First-principles data

NbZrN2 [#123] | WC (remark: doubtful: the k-mesh, or the interpolation on it, may be too coarse) | average DOS within approximately ±0.2 eV of the Fermi level: 0.446 states/eV per atom | mean Fermi velocity ⟨vF⟩: 8.208 10⁵ m/s
WReS4 [#187], P = 1.5 GPa | DFT-LDA | average DOS within approximately ±0.2 eV of the Fermi level: 0.577 states/eV per atom
NbAl2 [#225] | r2SCAN meta-GGA | average DOS within approximately ±0.2 eV of the Fermi level: 0.983 states/eV per atom
Ir2PtNiSi4 [Pm], +2.4% uniaxial strain along [100], other dimensions held | LAK | average DOS within approximately ±0.2 eV of the Fermi level: 0.253 states/eV per atom | strain energy Es: 9.099 meV atom⁻¹ | uniaxial tensile stress (negative in compression): 8.108 GPa